Formula, Symmetry, Functional, Result
AtCdPo, "C2/m, no. 12", r²SCAN+rVV10, mean atoms-in-molecules (AIM) basin volume for Cd 24.9 Å³; mean atoms-in-molecules (AIM) basin volume for Po 43.9 Å³; mean atoms-in-molecules (AIM) basin volume for At 50.8 Å³
Al2Br8Mg, "C2/c, no. 15", r²SCAN+rVV10, mean atoms-in-molecules (AIM) basin volume for Mg 6.0 Å³; mean atoms-in-molecules (AIM) basin volume for Al 5.3 Å³; mean atoms-in-molecules (AIM) basin volume for Br 39.4 Å³
Nb4Sn2C, Pbam, DFT (r2SCAN), mean atoms-in-molecules (AIM) basin volume for Nb 16.2 Å³; mean atoms-in-molecules (AIM) basin volume for Sn 24.0 Å³; mean atoms-in-molecules (AIM) basin volume for C 11.8 Å³
FeB-type CuLa, -, DFT (r2SCAN), mean atoms-in-molecules (AIM) basin volume for La 26.3 Å³; mean atoms-in-molecules (AIM) basin volume for Cu 22.9 Å³
Ti2TaS6, P-31m, r²SCAN+rVV10, mean atoms-in-molecules (AIM) basin volume for Ti 8.8 Å³; mean atoms-in-molecules (AIM) basin volume for Ta 11.8 Å³; mean atoms-in-molecules (AIM) basin volume for S 24.1 Å³
RbLiSnO2, C2/m, r²SCAN+rVV10, mean atoms-in-molecules (AIM) basin volume for Rb 25.3 Å³; mean atoms-in-molecules (AIM) basin volume for Li 2.8 Å³; mean atoms-in-molecules (AIM) basin volume for Sn 28.7 Å³; mean atoms-in-molecules (AIM) basin volume for O 17.3 Å³
Al12LaO19, "P6_3mc, no. 186", DFT (r2SCAN), mean atoms-in-molecules (AIM) basin volume for La 18.7 Å³; mean atoms-in-molecules (AIM) basin volume for Al 3.3 Å³; mean atoms-in-molecules (AIM) basin volume for O 12.7 Å³
magnesium heptaboride (MgB7), "Imma, no. 74", DFT (r2SCAN), mean atoms-in-molecules (AIM) basin volume for Mg 5.0 Å³; mean atoms-in-molecules (AIM) basin volume for B 8.3 Å³
CuF6NiSr, "C2, no. 5", r²SCAN+U, mean atoms-in-molecules (AIM) basin volume for Sr 17.7 Å³; mean atoms-in-molecules (AIM) basin volume for Cu 8.8 Å³; mean atoms-in-molecules (AIM) basin volume for Ni 8.8 Å³; mean atoms-in-molecules (AIM) basin volume for F 15.0 Å³
Ca6GaZn, "I4/mmm, no. 139", DFT (r2SCAN), mean atoms-in-molecules (AIM) basin volume for Ca 28.3 Å³; mean atoms-in-molecules (AIM) basin volume for Zn 46.3 Å³; mean atoms-in-molecules (AIM) basin volume for Ga 49.6 Å³
C22H22Cl2CuN2O8S2, "P-1, no. 2", r²SCAN+rVV10, mean atoms-in-molecules (AIM) basin volume for N 12.3 Å³; mean atoms-in-molecules (AIM) basin volume for H 6.1 Å³; mean atoms-in-molecules (AIM) basin volume for Cu 10.2 Å³; mean atoms-in-molecules (AIM) basin volume for C 10.4 Å³; mean atoms-in-molecules (AIM) basin volume for O 16.5 Å³; mean atoms-in-molecules (AIM) basin volume for S 20.1 Å³
CuPO3F·2H2O, "P2_1/c, no. 14", r²SCAN+U+rVV10, mean atoms-in-molecules (AIM) basin volume for Cu 10.2 Å³; mean atoms-in-molecules (AIM) basin volume for H 1.6 Å³; mean atoms-in-molecules (AIM) basin volume for P 2.8 Å³; mean atoms-in-molecules (AIM) basin volume for O 16.0 Å³; mean atoms-in-molecules (AIM) basin volume for F 15.6 Å³